DFT results

[HSE06] MnGaAl2Sb3Se (No. 160): formation energy from the elements = -0.45 eV atom⁻¹
[r2SCAN+U] γ-copper(II) pyrovanadate: formation energy from the elements = -1.78 eV atom⁻¹
[r2SCAN] SrTi3N4 (No. 166): formation energy from the elements = -1.63 eV atom⁻¹
[r2SCAN+rVV10] NaLiY3Te2Se3 (R3m): formation energy from the elements = -1.81 eV atom⁻¹
[r2SCAN+rVV10] K3BaHf2W2O12 (No. 115): formation energy from the elements = -2.94 eV atom⁻¹
[r2SCAN] HfTaC2 (No. 123): formation energy from the elements = -0.90 eV atom⁻¹
[PBEsol] IrSb (P63/mmc): formation energy from the elements = -0.17 eV atom⁻¹
[r2SCAN+rVV10] Ge3Se2S (No. 164): formation energy from the elements = -0.24 eV atom⁻¹
[r2SCAN] α-manganese(II) selenide (No. 225): formation energy from the elements = -0.90 eV atom⁻¹; vs lab value: formation enthalpy -155.6 kJ/mol, or -0.8063 eV/atom (cubic, 298 K)
[PBE0] ordered CsRb1.5K0.5TaO4 (No. 146): formation energy from the elements = -2.27 eV atom⁻¹
[r2SCAN+rVV10] ZnBe4Se5 (No. 160): formation energy from the elements = -0.89 eV atom⁻¹
[HSE06] ordered Cs0.5Rb0.5Al3GeSb2 (No. 15): formation energy from the elements = -0.20 eV atom⁻¹
[r2SCAN+rVV10] ordered CdGe0.5Si0.5As2 (No. 82): formation energy from the elements = -0.16 eV atom⁻¹
[r2SCAN] VMn5Al2Si10 (No. 5): formation energy from the elements = -0.24 eV atom⁻¹
[r2SCAN+U] LiYVWO6 (No. 4): formation energy from the elements = -2.76 eV atom⁻¹
[PBEsol] LiSr3CeMgCd4As7 (No. 160): formation energy from the elements = -0.80 eV atom⁻¹